formula; symmetry; system; theory; theoretical E_gap [eV]
chalcopyrite AuInS2; -; -; HSE; 0.33
Cs2AlInC4O12; P-1, #2; -; GGA-PBEsol; 3.77
Ti6Nb3FeRu2; Cmmm; -; DFT-LDA; 0.00
InAl3Sb2As2; R3m, #160; -1.5% isotropic strain within the (0001) plane; r2SCANh; 0.59
In2Al2SbAs3; Cmmm, #65; -; HSE; 0.00
Sr2TaO4; I4/mmm, #139; -1.5% uniaxial strain parallel to [100]; r²SCAN; 0.00
MgInMnCl6; P312, #149; -; HSE; 0.00
Au2AgSn; P4/mmm, #123; -; HSE12s; 0.00